Relaxed structures from a DFT study of these cases:
- P on C's site with added H near the interface of SiO2 on 4H-SiC(11-20)
- P on C's site near the interface of SiO2 on 4H-SiC(11-20)

They can include metastable forms and reference structures, such as a clean host or a free molecule. Learned potentials proposed many of the starting structures, and made any amorphous part.

A periodic cell (C79H4O57PSi106, charge -1), relaxed in r2SCAN:
247
Lattice="10.6618 0 0 0 10.0772 0 0.455 0.5969 26.1351" pbc="T T T"
C 8.11 2.116 0.506
Si 2.819 0.159 0.601
C 2.835 2.08 0.568
C 4.566 7.081 0.63
Si 6.358 7.628 0.649
C 6.43 9.525 0.62
Si 8.131 0.217 0.707
Si 4.583 5.19 0.69
C 10.066 7.225 0.726
C 1.1 9.516 0.736
Si 1.031 2.637 0.756
Si 6.34 2.732 0.752
C 0.948 4.535 0.758
C 6.351 4.604 0.794
Si 9.935 5.356 0.763
Si 1.191 7.672 0.868
Si 9.036 2.735 2.12
Si 0.144 0.177 2.207
Si 5.466 0.154 2.156
C 5.477 2.043 2.24
C 0.135 2.061 2.248
Si 3.712 2.673 2.166
C 3.703 4.557 2.214
C 9.044 4.626 2.246
C 7.289 7.113 2.202
Si 3.738 7.717 2.226
Si 9.066 7.776 2.219
C 3.693 9.621 2.171
C 9.033 9.664 2.213
Si 1.93 5.167 2.268
Si 7.266 5.23 2.288
C 2.002 7.038 2.348
Si 2.822 0.173 3.726
Si 8.15 0.201 3.745
C 2.814 2.066 3.719
C 8.154 2.095 3.702
C 4.634 7.105 3.746
Si 6.402 7.738 3.748
C 1.05 9.615 3.741
C 6.38 9.622 3.709
Si 1.033 2.687 3.78
Si 6.372 2.689 3.767
C 1.039 4.568 3.796
C 6.371 4.579 3.792
Si 4.599 5.205 3.76
Si 9.932 5.219 3.787
C 9.938 7.12 3.762
Si 1.059 7.725 3.804
Si 0.16 0.175 5.292
Si 5.49 0.174 5.27
C 0.154 2.066 5.308
C 5.489 2.068 5.296
Si 3.71 2.691 5.274
Si 9.042 2.7 5.277
C 3.713 4.581 5.294
C 9.044 4.587 5.309
Si 1.939 5.21 5.321
Si 7.268 5.215 5.319
C 1.948 7.106 5.324
C 7.28 7.111 5.287
Si 3.725 7.732 5.284
Si 9.05 7.741 5.298
C 3.715 9.62 5.26
C 9.041 9.632 5.278
Si 2.831 0.177 6.809
Si 8.159 0.181 6.825
C 2.826 2.072 6.81
C 8.156 2.075 6.818
Si 1.048 2.694 6.85
Si 6.379 2.695 6.842
C 6.383 4.584 6.846
Si 4.608 5.214 6.837
Si 9.939 5.217 6.846
C 4.615 7.108 6.807
C 9.942 7.114 6.828
Si 6.388 7.736 6.826
C 1.052 9.624 6.825
C 6.384 9.624 6.807
C 1.052 4.583 6.851
Si 1.058 7.736 6.852
Si 3.728 7.736 8.343
C 3.723 9.624 8.33
C 0.16 2.074 8.387
C 5.496 2.074 8.377
Si 3.716 2.699 8.359
Si 9.047 2.697 8.373
C 3.725 4.587 8.371
C 9.052 4.585 8.372
Si 1.949 5.215 8.391
Si 7.277 5.217 8.385
C 1.952 7.112 8.377
C 7.277 7.112 8.359
Si 9.051 7.738 8.366
C 9.05 9.627 8.354
Si 0.164 10.257 8.376
Si 5.499 10.254 8.36
C 2.823 2.073 9.871
C 8.164 2.074 9.91
Si 1.054 2.699 9.941
Si 6.385 2.695 9.933
C 1.064 4.586 9.924
C 6.397 4.588 9.922
Si 4.618 5.213 9.924
Si 9.952 5.217 9.909
C 4.622 7.108 9.866
C 9.951 7.109 9.882
Si 1.051 7.74 9.914
Si 6.4 7.741 9.907
C 1.058 9.63 9.902
C 6.394 9.626 9.89
Si 2.829 10.268 9.871
Si 8.173 10.254 9.906
Si 3.655 7.8 11.316
Si 3.706 2.666 11.426
C 3.728 4.544 11.437
C 9.076 4.586 11.44
C 1.928 7.112 11.441
C 7.335 7.116 11.421
Si 9.109 7.743 11.434
C 9.084 9.629 11.422
C 3.709 9.655 11.373
Si 5.497 10.254 11.442
C 5.496 2.072 11.469
C 10.83 2.084 11.502
Si 9.062 2.698 11.454
Si 1.967 5.215 11.47
Si 7.296 5.219 11.462
Si 10.857 10.257 11.475
C 2.788 2.034 12.899
C 8.165 2.055 12.982
Si 6.402 2.684 13.033
C 1.126 4.622 13.038
C 6.439 4.56 13.01
Si 4.618 5.006 13.033
Si 9.997 5.231 12.963
C 9.998 7.11 12.969
Si 6.561 7.825 12.971
C 1.073 9.615 13.006
C 6.435 9.679 12.951
Si 2.859 10.227 13.006
Si 8.189 10.245 12.967
Si 1.085 2.722 13.067
Si 1.124 7.745 13.06
P 4.526 7.158 13.173
Si 9.042 2.718 14.444
C 9.085 9.553 14.448
C 3.809 9.728 14.41
C 5.433 2.062 14.546
Si 3.606 2.493 14.475
C 9.082 4.6 14.477
Si 7.327 5.301 14.501
C 7.359 7.163 14.514
Si 9.099 7.699 14.497
Si 5.488 10.247 14.534
Si 10.808 10.189 14.543
C 10.788 2.017 14.607
C 3.744 4.418 14.604
Si 2.048 5.318 14.605
C 1.976 7.197 14.665
Si 3.588 8.15 15.216
H 8.572 9.924 15.342
H 2.891 2.068 15.686
O 1.005 4.953 15.813
O 9.799 6.905 15.807
O 6.319 9.507 15.775
O 5.552 2.688 15.88
O 6.448 5.023 15.852
Si 10.075 5.279 15.91
O 4.887 7.337 15.915
O 0.611 9.455 15.931
O 8.498 2.325 15.963
O 0.384 2.39 16.03
Si 5.014 4.26 15.982
Si 6.412 7.873 15.977
Si 1.398 8.059 16.264
O 2.885 8.535 16.683
Si 9.723 2.78 16.952
O 9.637 4.404 17.221
O 4.342 4.576 17.413
O 7.13 7.531 17.407
O 0.929 7.262 17.623
O 9.705 2.055 18.37
Si 7.09 8.122 18.917
Si 4.438 4.28 18.983
O 5.624 8.809 19.035
Si 1.397 7.683 19.11
O 8.411 9.063 19.087
O 3.971 2.78 19.298
O 2.987 7.948 19.283
O 5.982 4.422 19.432
O 0.466 8.965 19.471
O 3.629 10.371 19.551
O 3.516 5.293 19.823
Si 4.189 8.897 19.772
Si 9.274 2.169 19.918
O 7.717 2.541 20.051
Si 9.675 9.3 20.085
Si 3.256 1.68 20.21
O 1.151 6.454 20.151
O 7.222 7.097 20.162
O 1.665 1.949 20.255
O 9.583 0.746 20.584
Si 6.807 3.728 20.634
O 10.148 3.235 20.76
Si 2.355 5.655 20.888
Si 0.957 2.915 21.337
O 7.706 4.857 21.339
O 4.453 8.586 21.348
O 9.593 8.43 21.429
O 1.75 4.305 21.513
Si 7.162 6.348 21.59
O 5.786 3.202 21.747
O 3.701 1.704 21.767
O 5.634 6.357 22.134
O 3.009 6.506 22.106
Si 4.371 7.341 22.369
Si 4.962 2.165 22.642
O 0.977 2.211 22.812
O 8.073 6.956 22.785
Si 8.924 8.325 22.874
O 5.866 0.891 22.993
O 7.923 9.534 23.206
Si 7.153 0.663 23.938
O 8.053 2.017 23.915
O 4.425 7.907 23.882
O 4.506 2.873 24.01
O 10.04 3.748 24.038
O 10.113 8.261 23.977
Si 0.851 3.092 24.162
O 2.211 3.991 24.334
O 7.599 4.556 24.423
Si 8.639 3.289 24.73
Si 3.637 3.656 25.103
Si 3.976 8.354 25.355
Si 10.312 8.98 25.401
O 6.461 10.502 25.407
O 4.327 5.085 25.505
Si 7.785 5.796 25.484
O 7.47 7.422 25.455
O 0.984 9.949 25.506
O 3.877 9.992 25.457
O 9.166 10.122 25.522
O 0.754 2.438 25.644
H 6.019 2.902 25.721
O 9.395 5.654 25.657
O 2.489 7.741 25.683
H 1.928 5.525 26.021

A periodic cell (C79H4O57PSi106, charge -3), relaxed in r2SCAN:
247
Lattice="10.6618 0 0 0 10.0772 0 0.455 0.5969 26.1351" pbc="T T T"
C 8.104 2.12 0.506
Si 2.811 0.163 0.62
C 2.832 2.084 0.579
C 4.551 7.076 0.633
C 6.412 9.54 0.606
Si 8.122 0.216 0.713
Si 4.578 5.194 0.707
C 10.056 7.232 0.726
Si 6.335 7.647 0.662
C 1.092 9.522 0.723
Si 1.036 2.647 0.782
Si 6.33 2.732 0.77
C 0.942 4.541 0.757
C 6.345 4.604 0.804
Si 9.93 5.362 0.775
Si 1.184 7.677 0.876
Si 5.455 0.133 2.149
Si 9.039 2.74 2.13
Si 0.151 0.182 2.205
Si 3.706 2.677 2.185
C 3.693 4.559 2.221
C 9.043 4.628 2.248
C 7.281 7.117 2.195
Si 3.747 7.732 2.239
Si 9.051 7.783 2.225
C 3.684 9.623 2.171
C 9.027 9.671 2.213
C 5.471 2.04 2.251
C 0.134 2.063 2.257
Si 1.921 5.173 2.276
Si 7.264 5.24 2.297
C 1.993 7.042 2.351
Si 2.811 0.175 3.717
C 2.813 2.068 3.735
C 8.155 2.101 3.705
Si 6.381 7.757 3.73
C 1.04 9.619 3.736
C 6.373 9.635 3.711
Si 8.138 0.211 3.762
Si 1.034 2.691 3.789
Si 6.371 2.695 3.774
C 1.032 4.571 3.803
C 6.37 4.585 3.793
Si 4.596 5.216 3.765
Si 9.926 5.227 3.79
C 4.62 7.107 3.755
C 9.922 7.123 3.758
Si 1.043 7.737 3.815
Si 0.156 0.163 5.29
Si 5.498 0.188 5.274
C 0.152 2.065 5.316
C 5.489 2.077 5.306
Si 3.712 2.697 5.281
Si 9.04 2.707 5.283
C 3.717 4.584 5.298
C 9.039 4.592 5.314
Si 1.94 5.22 5.321
Si 7.263 5.227 5.317
C 1.94 7.109 5.323
C 7.266 7.122 5.281
Si 3.714 7.741 5.28
Si 9.045 7.753 5.296
C 3.712 9.63 5.265
C 9.039 9.638 5.28
Si 2.831 0.186 6.815
Si 8.151 0.185 6.813
C 2.826 2.079 6.82
C 8.154 2.079 6.828
Si 6.379 2.703 6.843
Si 4.607 5.226 6.832
Si 9.941 5.225 6.842
C 4.605 7.117 6.806
C 9.931 7.119 6.829
Si 1.045 7.749 6.837
Si 6.38 7.75 6.823
C 1.053 9.633 6.83
C 6.38 9.63 6.81
Si 1.048 2.701 6.851
C 1.056 4.59 6.852
C 6.381 4.592 6.852
Si 3.727 7.749 8.338
C 3.722 9.633 8.339
C 0.16 2.083 8.395
C 5.495 2.077 8.385
Si 3.716 2.707 8.36
Si 9.049 2.705 8.37
C 3.725 4.594 8.375
C 9.057 4.593 8.374
Si 1.949 5.225 8.383
Si 7.279 5.228 8.382
C 1.945 7.121 8.373
C 7.272 7.119 8.358
Si 9.044 7.748 8.358
C 9.051 9.636 8.359
Si 0.168 10.267 8.375
Si 5.496 10.252 8.355
C 2.824 2.08 9.881
C 8.164 2.083 9.916
Si 1.056 2.707 9.936
Si 6.385 2.704 9.929
C 1.066 4.594 9.928
C 6.401 4.597 9.924
Si 4.621 5.22 9.916
Si 9.953 5.228 9.9
C 4.617 7.115 9.868
C 9.948 7.119 9.88
Si 1.049 7.75 9.904
Si 6.394 7.753 9.892
C 1.059 9.638 9.905
C 6.396 9.637 9.897
Si 2.83 10.274 9.864
Si 8.176 10.263 9.904
Si 3.651 7.813 11.306
Si 3.708 2.675 11.422
C 3.732 4.553 11.44
C 9.079 4.594 11.442
C 1.925 7.121 11.44
C 7.332 7.126 11.418
Si 9.107 7.754 11.425
C 9.086 9.638 11.428
C 3.712 9.667 11.382
Si 5.502 10.265 11.439
C 5.497 2.082 11.475
C 10.831 2.091 11.507
Si 9.063 2.707 11.45
Si 1.97 5.225 11.465
Si 7.299 5.229 11.452
Si 10.858 10.262 11.468
C 2.789 2.044 12.904
C 8.165 2.064 12.988
Si 6.403 2.693 13.03
C 1.129 4.63 13.039
C 6.441 4.57 13.012
Si 4.618 5.018 13.026
Si 10 5.237 12.954
C 9.998 7.118 12.967
Si 1.122 7.755 13.047
Si 6.565 7.836 12.962
C 1.077 9.625 13.009
C 6.438 9.689 12.956
Si 2.865 10.235 13.004
Si 8.192 10.252 12.963
Si 1.085 2.731 13.063
P 4.527 7.17 13.168
Si 9.043 2.728 14.44
C 3.808 9.743 14.423
C 5.435 2.071 14.548
Si 3.608 2.502 14.472
C 9.084 4.61 14.477
Si 7.328 5.311 14.495
C 7.362 7.173 14.512
Si 9.101 7.709 14.488
C 9.089 9.562 14.452
Si 10.813 10.197 14.539
Si 5.489 10.256 14.53
C 10.787 2.025 14.611
C 3.748 4.428 14.604
Si 2.049 5.325 14.593
C 1.975 7.205 14.658
Si 3.596 8.151 15.199
H 8.579 9.932 15.348
H 2.9 2.088 15.691
O 1.01 4.965 15.813
O 9.8 6.916 15.806
O 6.321 9.52 15.78
O 5.556 2.698 15.886
O 6.453 5.033 15.854
Si 10.079 5.29 15.9
O 4.895 7.345 15.919
O 0.62 9.466 15.935
O 8.497 2.341 15.967
O 0.384 2.395 16.042
Si 5.017 4.271 15.973
Si 6.416 7.885 15.966
Si 1.404 8.064 16.25
O 2.892 8.524 16.679
Si 9.722 2.797 16.951
O 9.645 4.421 17.222
O 4.345 4.587 17.409
O 7.133 7.547 17.405
O 0.929 7.273 17.616
O 9.686 2.079 18.376
Si 7.09 8.133 18.912
Si 4.441 4.294 18.977
O 5.625 8.82 19.042
Si 1.397 7.696 19.098
O 8.408 9.078 19.093
O 3.947 2.806 19.305
O 2.983 7.974 19.284
O 5.99 4.414 19.418
O 0.463 8.976 19.464
O 3.642 10.394 19.546
O 3.536 5.324 19.815
Si 4.189 8.915 19.778
Si 9.272 2.182 19.928
O 7.714 2.542 20.084
O 1.158 6.461 20.136
O 7.224 7.098 20.147
Si 9.676 9.308 20.09
Si 3.255 1.693 20.22
O 1.66 1.942 20.268
O 9.591 0.756 20.582
Si 6.798 3.739 20.643
O 10.153 3.247 20.762
Si 2.364 5.669 20.877
Si 0.959 2.922 21.349
O 7.699 4.873 21.333
O 9.605 8.432 21.427
O 4.441 8.606 21.352
O 1.766 4.308 21.483
Si 7.154 6.365 21.585
O 5.752 3.243 21.743
O 3.707 1.708 21.771
O 5.623 6.377 22.113
O 3.003 6.523 22.095
Si 4.362 7.36 22.38
Si 4.965 2.182 22.653
O 0.977 2.23 22.82
O 8.064 6.981 22.767
Si 8.926 8.341 22.875
O 5.902 0.925 22.956
O 7.936 9.566 23.165
Si 7.178 0.692 23.927
O 8.079 2.046 23.89
O 4.412 7.914 23.886
O 4.502 2.873 24.017
O 10.048 3.766 24.043
O 10.104 8.264 23.977
Si 0.855 3.107 24.184
O 2.223 3.994 24.325
O 7.603 4.571 24.421
Si 8.644 3.308 24.749
Si 3.639 3.658 25.128
Si 3.967 8.356 25.375
Si 10.3 8.985 25.411
O 6.473 10.533 25.375
O 4.329 5.09 25.504
Si 7.773 5.803 25.504
O 7.448 7.423 25.452
O 0.973 9.948 25.48
O 3.873 9.992 25.459
O 9.149 10.128 25.51
O 0.76 2.451 25.655
H 6.015 2.92 25.728
O 9.386 5.659 25.664
O 2.476 7.743 25.68
H 1.928 5.532 26.025
